Simulation summary

[r²SCAN] (11-1) PdAuF4 surface [C2/c], outermost layer F, subsurface F and PdF: work function = 6.70 eV
[r²SCAN] CaNi2Ge2 [I4/mmm], (001) surface, ending in Ge over 2 Ni: work function = 4.56 eV